Simulation summary

[SCAN] NbIr3 in P63/mmc (remark: doubtful: it includes the strain energy of another functional's geometry): heat of formation = -0.70 eV per atom
[PBEsol] LaOPZn in #166: lowest Γ-point phonon frequency excluding acoustic modes (imaginary reported as negative) = 70.03 cm-1
[PBEsol] TaPt2 in I4/mmm: density of electronic states g(E) within roughly 0.2 eV on either side of the Fermi level = 0.410 states/eV per atom, Fermi-surface average of vF = 5.142 10⁵ m/s, G_Hill = 73.70 GPa, isotropic Young's modulus in the Voigt–Reuss–Hill (VRH) scheme = 203.1 GPa, elastic stiffness constant C11 = 319.9 GPa, elastic stiffness constant C12 = 298.4 GPa
[LAK] Hf4ZnCu in P4/mmm: heat of formation = -0.16 eV per atom
[PBEsol] Ge2Ru6Si in #174: V/N = 13.8 A^3/atom
[r²SCAN] MgCdSSe in P4/mmm: heat of formation = -1.10 eV per atom
[LDA] Hg2Zn2S3Se in P3m1: V/N = 22.0 A^3/atom
[PBEsol] BiCaClO2 in #63: calculated Eg^dir = 3.684 eV